First-principles data

Within r2SCAN meta-GGA, quaternary Heusler MnFeCoGa (+1.5% biaxial strain in the (001) plane) is found to have a density of 8.303 g/cm³, a mean distance to the nearest neighbour of 2.497 Å, a shortest distance from Mn to its first shell of neighbours of 2.497 Å, a longest distance from Mn to its first shell of neighbours of 2.497 Å and a strain normal to the (001) plane of -3.487 %.

Within r2SCAN meta-GGA, YHfTaO6 [P-31c] is found to have a density of 7.652 g/cm³, a mean distance to the nearest neighbour of 2.038 Å, a lattice constant a of 5.335 Å, a lattice constant c of 9.586 Å and a mean distance from the Hf site to its 6 nearest neighbours of 2.071 Å.

TiInF6 [R-3m] was studied in GGA-PBEsol (remark: doubtful), where its density equals 4.685 g/cm³, its lattice constant a equals 7.004 Å and its lattice constant c equals 6.924 Å.

Within GGA-PBEsol, Zr3IrNi3Si5 [R3m] is found to have a density of 6.749 g/cm³, a mean distance to the nearest neighbour of 2.377 Å, a lattice constant a of 3.932 Å, a lattice constant c of 43.14 Å and a mean distance from the Zr site to its 10 nearest neighbours of 2.849 Å.